- HfMoZr$_{4}$N$_{6}$ (#6): HISS+SOC mean density of states in a window of roughly ±0.4 eV centred on E$_{F}$ 0.251 states/eV per atom
- C$_{8}$H$_{10}$N$_{2}$ (#14), pressurized to 2 GPa: TASK (remark: doubtful) conduction-band effective mass 1.55 mₑ
- Ga$_{2}$SbAs (#8), ordered Cm structure with 54% unlike-atom pairs: r2SCAN density 5.420 g/cc, avg. NN distance r$_{NN}$ 2.514 Å, lattice constant a 13.73 Å, unit-cell edge length b 8.321 Å, lattice parameter c 9.953 Å, lattice angle β of the conventional cell 133.6 degrees
- tetragonal K₂NaLaF₆ (P4/mcc): PBEsol conduction-band effective mass 0.56 mₑ